First-principles data

| crystal | symmetry | theory | calculated energy band gap [eV] |
|---|---|---|---|
| AgCsC2 | P42/mmc | DD-r²SCANH | 4.8 |